First-principles data

As₂In₃P (I-4m2) was studied in GGA-PBEsol (remark: doubtful), where its Hill shear modulus equals 25.32 GPa, its Young's modulus E in the Hill approximation equals 66.47 GPa, its elastic stiffness constant C11 equals 98.04 GPa, its elastic stiffness constant C12 equals 31.70 GPa, its elastic stiffness constant C13 equals 47.70 GPa and its elastic stiffness constant C33 equals 81.35 GPa. Within PET-MAD-S 1.6 (machine-learned potential), BaCd2Sb2 (P-3m1) is found to have a Hill shear modulus of 19.58 GPa, a Young's modulus E in the Hill approximation of 50.38 GPa, an elastic stiffness constant C11 of 75.44 GPa, an elastic stiffness constant C12 of 22.22 GPa, an elastic stiffness constant C13 of 23.99 GPa and an elastic stiffness constant C33 of 63.63 GPa. ordered Sn₀.₂₅Si₀.₂₅Ge₀.₅ (Pmm2) was studied in GGA-PBEsol, where its Hill shear modulus equals 40.26 GPa, its Young's modulus E in the Hill approximation equals 99.70 GPa, its Poisson's ratio (Voigt–Reuss–Hill average) equals 0.238, its Vickers hardness predicted by an empirical model equals 6.080 GPa, its longitudinal wave speed cL in a polycrystal equals 4.897 km s⁻¹ and its vt (polycrystal) equals 2.871 km s⁻¹. In the lab, AlN (P63mc) shows a shear modulus of 127 GPa (ceramic, hot pressed, 1% porosity), a Young's modulus of 345 GPa (298 K), a Poisson's ratio of 0.239 (wurtzite), a Knoop hardness of 1230 kgf/mm², or 12.06 GPa (hexagonal, load 1 kgf) and a longitudinal speed of sound of 10.72 km/s (typical polycrystalline ceramic, density 3.23 g/cm3). wurtzite aluminum nitride was studied in PET-OMat-S+D3(BJ) (machine-learned potential), where its Hill shear modulus equals 123.6 GPa, its Young's modulus E in the Hill approximation equals 306.3 GPa, its ΔE relative to the B1 phase equals -106.1 meV atom⁻¹, its Poisson's ratio (Voigt–Reuss–Hill average) equals 0.239, its Vickers hardness predicted by an empirical model equals 18.66 GPa and its longitudinal wave speed cL in a polycrystal equals 10.50 km s⁻¹. 1T-zirconium diselenide (constrained to the SnSe₂ lattice) was studied in PBE+D3(BJ), where its Hill shear modulus equals 23.64 GPa, its Young's modulus E in the Hill approximation equals 55.92 GPa, its elastic stiffness constant C11 equals 96.03 GPa, its elastic stiffness constant C12 equals 15.23 GPa and its elastic stiffness constant C13 equals 6.98 GPa. ordered Mg₀.₅Zn₀.₅Se (P3m1) was studied in PET-MAD-S 1.6 (machine-learned potential), where its Hill shear modulus equals 21.59 GPa, its Young's modulus E in the Hill approximation equals 56.98 GPa, its elastic stiffness constant C11 equals 83.04 GPa, its elastic stiffness constant C12 equals 38.78 GPa, its elastic stiffness constant C13 equals 33.36 GPa and its elastic stiffness constant C33 equals 96.90 GPa. AlGaInP₃ (P3m1) was studied in PET-OMat-S (machine-learned potential), where its Hill shear modulus equals 40.02 GPa, its Young's modulus E in the Hill approximation equals 101.1 GPa, its elastic stiffness constant C11 equals 129.9 GPa, its elastic stiffness constant C12 equals 43.78 GPa, its elastic stiffness constant C13 equals 36.61 GPa and its elastic stiffness constant C33 equals 145.4 GPa. Within PET-OMAD-S (machine-learned potential), Hf₃N₇WZr₃ (I4mm) is found to have a Hill shear modulus of 127.2 GPa, a Young's modulus E in the Hill approximation of 328.2 GPa, an elastic stiffness constant C11 of 429.1 GPa, an elastic stiffness constant C12 of 242.4 GPa, an elastic stiffness constant C13 of 112.2 GPa and an elastic stiffness constant C33 of 554.4 GPa. GeSeSnTe (R3m) was studied in LDA, where its Hill shear modulus equals 30.86 GPa, its Young's modulus E in the Hill approximation equals 75.64 GPa, its elastic stiffness constant C11 equals 102.5 GPa, its elastic stiffness constant C12 equals 23.59 GPa and its elastic stiffness constant C13 equals 29.72 GPa. In experiments on GaP (F-43m), the shear modulus is 56.5 GPa and the Young's modulus is 140 GPa. Within PET-OMAD-S (machine-learned potential), 2H-gallium(III) phosphide is found to have a Hill shear modulus of 44.38 GPa, a Young's modulus E in the Hill approximation of 111.7 GPa, an elastic stiffness constant C11 of 141.3 GPa, an elastic stiffness constant C12 of 53.40 GPa, an elastic stiffness constant C13 of 34.93 GPa and an elastic stiffness constant C33 of 165.2 GPa. Cu₂GaInO₄ (P-3m1) was studied in SevenNet-0+D3(BJ) (machine-learned potential), where its Hill shear modulus equals 29.86 GPa, its Young's modulus E in the Hill approximation equals 83.63 GPa, its elastic stiffness constant C11 equals 166.2 GPa, its elastic stiffness constant C12 equals 90.90 GPa, its elastic stiffness constant C13 equals 113.5 GPa and its elastic stiffness constant C33 equals 404.3 GPa. Within MACE-MPA-0 (machine-learned potential), VNiSi (F-43m) is found to have a Hill shear modulus of 61.03 GPa, a Young's modulus E in the Hill approximation of 163.3 GPa, an elastic stiffness constant C11 of 228.8 GPa, an elastic stiffness constant C12 of 136.9 GPa, an elastic stiffness constant C44 of 73.83 GPa and a Poisson's ratio (Voigt–Reuss–Hill average) of 0.338. Co₂NiPtSi₄ (Pm) was studied in MACE-MPA-0 (machine-learned potential), where its Hill shear modulus equals 83.41 GPa and its Young's modulus E in the Hill approximation equals 217.1 GPa. Ti4GeSi (P-6m2) was studied in GGA-PBE, where its Hill shear modulus equals 78.47 GPa, its Young's modulus E in the Hill approximation equals 197.7 GPa, its elastic stiffness constant C11 equals 252.3 GPa, its elastic stiffness constant C12 equals 109.6 GPa, its elastic stiffness constant C13 equals 60.64 GPa and its elastic stiffness constant C33 equals 270.2 GPa. NiPt₂Si₄Ti (Pm) was studied in MACE-MPA-0 (machine-learned potential), where its Hill shear modulus equals 56.86 GPa, its Young's modulus E in the Hill approximation equals 152.1 GPa, its Poisson's ratio (Voigt–Reuss–Hill average) equals 0.337, its longitudinal wave speed cL in a polycrystal equals 5.167 km s⁻¹, its vt (polycrystal) equals 2.561 km s⁻¹ and its Debye characteristic temperature from elastic data equals 350.3 K. NiO₆Pr₂Ti (Fm-3m) was studied in PET-OMat-S (machine-learned potential), where its Hill shear modulus equals 83.42 GPa, its Young's modulus E in the Hill approximation equals 215.4 GPa, its elastic stiffness constant C11 equals 309.9 GPa, its elastic stiffness constant C12 equals 102.9 GPa and its elastic stiffness constant C44 equals 72.20 GPa.